First-principles data

compound  symmetry  case  theory  remark  result
ordered Si$_{0.25}$Ge$_{0.75}$  P3m1, #156  (0001) in-plane biaxial strain of -0.75%  r²SCAN  -  mean atomic volume 21.7 Å^3/atom
K$_{4}$PBr  R$\bar{3}$m, #166  fixed K$_{4}$PCl cell  PW91  doubtful  average DOS within approximately ±0.2 eV of the Fermi level 0.097 states/eV per atom
platinum palladium fluoride PtPdF$_{8}$  C2, #5  +1% uniaxial deformation along [100]  GGA-PBEsol  doubtful  hole effective mass m$_{h}$* harmonically averaged over directions 3.323 m_0
sodium arsenide  Fm$\bar{3}$m, #225  -1% uniaxial deformation along [110]  SevenNet-0+D3(BJ) (machine-learned potential)  without LO-TO splitting  highest Γ-point phonon frequency 188 cm⁻¹
ordered InP$_{0.25}$As$_{0.25}$Sb$_{0.5}$  P3m1, #156  -  PET-MAD-S 1.6 (machine-learned potential)  -  mean atomic volume 30.9 Å^3/atom
InBN$_{2}$  R3m, #160  pressure: 8 GPa  HSE06@PBE  -  calculated lowest direct band-gap energy E$_{dir}$ 1.886 eV
In2BiSbSe3Te3  -  sheet  GGA-PBEsol  -  calculated lowest direct band-gap energy E$_{dir}$ 0.612 eV
ordered Sn$_{0.5}$Ge$_{0.25}$Si$_{0.25}$O$_{2}$  Cmm2, #35  -  HSE06@PBE  -  calculated band gap E$_{g}$ 2.94 eV
marcasite-type RuAs2  Pnnm  at 16 GPa  GGA-PBEsol  -  calculated lowest direct band-gap energy E$_{dir}$ 0.890 eV
cesium lithium indium chloride Cs$_{2}$LiInCl$_{4}$  P4mm, #99  fixed Cs$_{2}$LiAgCl$_{4}$ cell  HSE  -  calculated lowest direct band-gap energy E$_{dir}$ 3.269 eV
ordered Cd$_{0.2}$Zn$_{0.8}$Se  R3m, #160  (0001) in-plane biaxial strain of -0.5%  Stillinger-Weber (force field)  -  E$_{strain}$ 0.463 meV per atom; average in-plane stress (tensile positive) -0.623 GPa
CoNi4Si10  C2/m  +0.5% biaxial strain in the (001) plane  GGA-PBEsol  -  maximum distance from Ni to its first-shell neighbors 2.352 Å; out-of-plane strain normal to (001) -0.525 %
titanium tantalum vanadium silicide TiTaVSi$_{6}$  P2, #3  +2% uniaxial deformation along [010]  r²SCAN  -  average DOS within approximately ±0.2 eV of the Fermi level 0.297 states/eV per atom; E$_{strain}$ 6.978 meV per atom; longitudinal stress in uniaxial tension (+) or compression (−) 8.281 GPa
lithium hafnium phosphide Li$_{5}$HfP$_{3}$  C2/c, #15  -  PET-OMat-S (machine-learned potential)  -  enthalpy of formation -0.82 eV atom⁻¹
Al$_{3}$P$_{2}$As  P3m1, #156  -  GGA-PBE  -  compression modulus 77 GPa
ordered Hf$_{0.5}$Zr$_{0.5}$C  R$\bar{3}$m, #166  (11$\bar{2}$0) in-plane biaxial strain of +2.4%  GGA-PBEsol  -  calculated band gap E$_{g}$ 0.00 eV